Crystal  Case  Method  Remark  Lower limit of log10 of the uptake rate on W(110) over that on Si3N4 (250 °C)  Lower limit of log10 of the uptake rate on W(110) over that on Si3N4 (400 °C)  Lower limit of log10 of the uptake rate on W(110) over that on Si3N4 (550 °C)  Upper limit of log10 of the uptake rate on W(110) over that on Si3N4 (250 °C)  Upper limit of log10 of the uptake rate on W(110) over that on Si3N4 (400 °C)  Upper limit of log10 of the uptake rate on W(110) over that on Si3N4 (550 °C)
W(110) (bare) against a-Si<sub>3</sub>N<sub>4</sub> terminated by NH<sub>2</sub> at 4.3 per nm² and NH at 4.3 per nm²  initial uptake of MoCl5 after the inhibitor benzenethiol (100 Pa; a full layer wherever it stays), precursor pressure of 10 Pa  transition-state theory on rev-vdW-DF2//r2SCAN+rVV10 (no better than guessing on published processes)  this method missed its lab check on sticking probabilities; first steps on ideal surfaces, not a film's selectivity; one patch of a glass that a learned potential made; the limits are for a further step that takes 1 s or no time; the slab has a lower form; this approach missed its lab check on selectivity; uptake on Si3N4 may be too high; uptake on W(110) is rough  -1.3  -4.7  3.6  0.0  0.5  18.8